a (001)-oriented Co₂RhPt surface (P4/mmm) (RhPt-terminated, with 2 Co beneath and, on the other side, terminated by 2 Co, with RhPt beneath) was studied in r²SCAN, where its average surface energy equals 2.30 J/m2 and its mean direction-averaged surface stress (tensile positive) equals 1.5 N/m. Within r²SCAN, the (001) surface of La2Co3NiP4 (P-4m2) (ending in half a plane of P over CoNi and, on the other side, ending in half a plane of P over La) is found to have an average surface energy of 1.65 J/m2 and a mean direction-averaged surface stress (tensile positive) of 0.2 N/m. Within r²SCAN, a (111)-oriented clathrate-I Ba₄Cu₃Ge₂₀ surface (Ge-terminated, with 3 Ge beneath and, on the other side, Ge-terminated, with Ba and 3 Ge beneath) is found to have an average surface energy of 0.75 J/m2 and a mean direction-averaged surface stress (tensile positive) of 0.2 N/m. The (111) surface of La4MgCo (F-43m) (ending in Mg3Co over 3 La and, on the other side, ending in 3 La over 3 La and La) was studied in r²SCAN, where its average surface energy equals 0.81 J/m2 and its mean direction-averaged surface stress (tensile positive) equals 0.3 N/m.